Simulation summary

- hydroxylated monoclinic HfO2(-111), with 2.3 terminal OH and 2.3 bridging OH per nm², surface Hf atom (bonded to 5 O, and to O of the adsorbate; 1.5 Å below the adsorbate-free surface's top heavy atom) beside intact adsorbed HCHO, coverage 0.76 per nm²: r2SCAN ΔSCF on r2SCAN+rVV10 geometries (remark: its lab check passed, but had no case like this; its calibration, in a metal, may not carry over; a bond of the surface opens; less sure for a transition metal in a compound) Hf 4f7/2 binding energy (referenced to the vacuum level of the adsorbate-free surface, calibrated to one measured line) 21.22 eV